Simulation summary

r2SCAN run on CsMgIrCl6 [P312] finished: lowest ω_opt(Γ) (< 0 if imaginary) = 42.30 1/cm, strong optical absorption onset E_onset at 10 μm⁻¹ = 4.390 eV, optical reflectivity at a wavelength of 589 nm = 9.360 %, refractive index at a wavelength of 589 nm = 1.882, 589 nm extinction coefficient = 0.000, refractive index at a wavelength of 193 nm = 1.754
MACE-MPA-0 (machine-learned potential) run on RuCoNiSi6 [Imm2], at 6 GPa finished: cell volume per atom = 13.4 A^3/atom
r2SCAN run on Bi1 I1 O1, freestanding sheet, +2.25% biaxial strain in its plane finished: average nearest-neighbor distance = 2.720 Å, out-of-plane distance between the outermost atoms = 6.028 Å, distance from bismuth to the closest atom in its first coordination shell = 2.368 Å, longest Bi–neighbour distance in the first coordination sphere = 2.368 Å
PET-MAD-S 1.6 (machine-learned potential) run on Y2Ga2Se [R-3m] finished: Hill shear modulus = 47.49 GPa, VRH Young's modulus = 116.8 GPa, elastic constant C11 = 151.1 GPa, elastic constant C12 = 40.64 GPa, elastic constant C13 = 39.90 GPa, elastic constant C33 = 112.3 GPa
PET-MAD-S 1.6 (machine-learned potential) run on ZrTi3O8 [Pm], -2.4% uniaxial strain along [010] finished: energy relative to the unstrained structure = 7.416 meV per atom, uniaxial stress σ (positive in tension) = -8.316 GPa
ωB97X run on cinnabar CdTe [P3121] (remark: doubtful) finished: theoretical Eg = 5.47 eV [experiment: CdTe (zincblende, F-43m): band gap 1.43 eV (298 K)]
vdW-DF3-opt2 run on fcc Ar [Fm-3m], at 3 GPa finished: theoretical smallest valence-to-conduction band gap at the same k-point = 8.933 eV [experiment: Ar (fcc, Fm-3m) at ambient pressure: band gap 14.19 eV]
MS2 run on Au1 Pd3 [Cmmm], at 1.5 GPa finished: theoretical Eg = 0.00 eV
LDA run on Se2 Sn1 [R-3m], +3% uniaxial strain along [11-20] (remark: doubtful: the gap is so narrow that the bands may be crossed or inverted) finished: theoretical Eg = 0.12 eV [experiment: unstrained Se2 Sn1 (phase not stated): band gap 1.0 eV (single crystal, indirect)]
DD-r2SCANH run on Pb2SiS4 [P21/m] finished: theoretical Eg = 2.78 eV
r2SCAN run on Ga1 Hg2 Li1 Te4 [I-4] finished: bulk modulus B = 34 GPa
GFN1-xTB (tight binding) run on Ag9Li [P4/m] finished: cell volume per atom = 18.5 A^3/atom
PBEsol run on Ba1 Hf1 S4 Sr1 [Cmmm], +0.5% biaxial strain in the (001) plane finished: cell volume per atom = 26.0 A^3/atom
HSE06 run on Pt1 S4 Ti1 [P2/m], at 1.5 GPa finished: theoretical Eg = 1.03 eV
LDA run on Ga2 Mg1 Te4 [I422] finished: cell volume per atom = 28.3 A^3/atom
r2SCAN run on Ca4Bi2O [I4/mmm], +2.4% shear strain between [001] and [100] finished: theoretical Eg = 1.15 eV
PBEsol run on Co1 Rh2 [Cm], spins parallel finished: net spin moment = 0.84 μB per atom
SevenNet-0 (machine-learned potential) run on Ag2 Au5 Mn1 [I4/mmm] finished: E_form = -0.05 eV/atom
HSE06 run on Co1 Mg4 [Ibam] finished: theoretical Eg = 0.00 eV
AM05 run on Rh1 Ta1 [Pmma] (remark: doubtful: it includes the strain energy of another functional's geometry) finished: E_form = -0.43 eV/atom
GLLB-SC run on As1 P2 S6 Tl1 [P21] (remark: doubtful) finished: me* = 0.75 m_e
HSE06 run on Ge4 S1 Se1 Sn4 Te6 [P-1], -1.2% biaxial strain in the (001) plane finished: theoretical Eg = 0.21 eV
HSE06 run on Fe4 O5 [Cmcm] (remark: not the ground state; doubtful: it includes the strain energy of another functional's geometry) finished: E_form = -1.46 eV/atom
HSE06 run on Rb2CaPbBr6 [Fm-3m] finished: E_form = -1.76 eV/atom